DFT results

HISS run on silicon vacancy close to the interface between a SiO2 overlayer and 4H-SiC(1-100), 4-fold C-coordinated site in 4H-SiC, 5.6 Å away from interface 2 (remark: one site in one model; the defect moves or rebonds away from this site; the same calculation in HSE06 missed its lab check) finished: (+2/+1) charge transition level above the VBM of 4H-SiC = 1.47 eV, (+1/-1) charge transition level above the VBM of 4H-SiC = 2.21 eV